Computed values

At the r²SCAN+D3(BJ) level, Sr2IrNi (R3m) shows a density of states within about 0.2 eV of the Fermi level of 1.265 states/eV per atom and a mean Fermi velocity of 2.259 10⁵ m/s. According to HISS, HgGaAsS (R3m, no. 160) has a mean electron mass of 0.09 electron masses. According to HSE06+D3(BJ), the tungsten molybdenum sulfide WMo3S8 (P-6m2, no. 187) (under +3.38% shear between [1-100] and [0001]) has a calculated smallest direct gap of 2.110 eV, an energy relative to the unstrained cell of 1.666 meV/atom and a shear stress of 0.899 GPa. At the PET-OMAD-S (machine-learned potential) level, intermetallic Be3RuTi4 (Im-3m, no. 229) shows a transverse speed of sound in a polycrystal of 3.450 km/s and an elastic Debye temperature of 488.8 K. At the DFT (r2SCAN) level, the hafnium palladium silicide Hf2PdSi2 (Immm, no. 71) (1.5 GPa) shows a lattice constant a of 3.781 Å, a lattice constant b of 5.355 Å, a lattice constant c of 8.066 Å, a density of 10.56 g/cm³, a mean distance to the nearest neighbour of 2.526 Å and a shortest distance from Si to its first shell of neighbours of 2.341 Å. At the r²SCAN+rVV10 level, Sr2Ni3AuZn4 (Amm2) (remark: doubtful) shows an energy of mixing from SrAu2Zn2 and SrNi2Zn2 in the I4/mmm structure of -5.270 meV/atom. At the DFT (r2SCAN) level, the titanium silver nickel boride Ti2Ag4Ni2B (I4/mmm, no. 139) (fixed Ti2Rh4Ni2B cell) shows a mean distance to the nearest neighbour of 2.141 Å and a mean distance from the Ag site to its first shell of neighbours of 2.078 Å. According to PET-OMat-S (machine-learned potential), CaMg2Ga2N4 (Cm) has an energy of formation of -0.69 eV per atom.